reaction AlH(CH3)2* → AlH(CH3)* + CH3* on Al-terminated γ-TiAl(110) precovered with 3.7 CH3CH(CH3)O per nm², lateral cell area: 1.37 nm²
functional: r2SCAN+rVV10//rev-vdW-DF2
remark: the same calculation in rev-vdW-DF2 missed its lab check on clean surfaces' barriers; the layer rearranges into a higher form than its reference, and a lower one may exist; the search may have missed a lower arrangement of the layer; the barrier may be far too high, as the top wasn't joined to the reactant; any barrier to entering the layer is left out; no saddle, as the path falls straight to the products; the slab's lower magnetic state isn't used; further bonds break past the saddle
energy of the highest point on the proposed path relative to the gas-phase reactant: -0.79 eV

the reaction Ir(EtCp)(CO)2* → Ir(CO)2* + (EtCp)* on Ir(111) precovered with 5.6 NH per nm², 1.61 nm² cell
functional: r2SCAN+rVV10//rev-vdW-DF2
remark: the same calculation in rev-vdW-DF2 missed its lab check on clean surfaces' barriers; the layer has a lower arrangement that the search missed; the barrier may be too high, as the path starts above the reactants' lowest state; the layer rearranges into a higher form than its reference, and a lower one may exist; the search may have missed a lower arrangement of the layer; no saddle, and the path may rise further
energy of the highest point on the proposed path relative to the gas-phase reactant: -2.40 eV

elementary step IrCl3* → IrCl2* + Cl* on the Si-precovered (7.6 per nm²) Si-terminated IrSi(011) surface, axes b < a < c, A = 1.57 nm²
functional: r2SCAN+rVV10//rev-vdW-DF2
remark: the same calculation in rev-vdW-DF2 missed its lab check on clean surfaces' barriers; no saddle, as the path falls straight to the products
energy of the highest point on the proposed path relative to the gas-phase reactant: -6.64 eV

RhCl(CO)$_{2}$(a) → Rh(CO)$_{2}$(a) + Cl(a) on the Rh(211) surface with a preadsorbed chlorine density of 5.6 atoms/nm², lateral cell area: 1.07 nm²
functional: rev-vdW-DF2
remark: this method missed its lab check on clean surfaces' barriers; any barrier to entering the layer is left out; no saddle, and the path may rise further
energy of the highest point on the proposed path relative to the gas-phase reactant: -2.86 eV

the reaction Al(C2H5)3* → Al(C2H5)2* + C2H5* on Al-terminated θ-CuAl2(001) precovered with 3.3 (Cp) per nm², 1.83 nm² cell
functional: RPBE//rev-vdW-DF2
remark: the surface itself rearranges; the layer rearranges into a higher form than its reference, and a lower one may exist; the search may have missed a lower arrangement of the layer; the barrier may be far too high, as the top wasn't joined to the reactant; getting through the layer probably has a higher barrier; no saddle, as the path falls straight to the products
energy of the highest point on the proposed path relative to the gas-phase reactant: 2.71 eV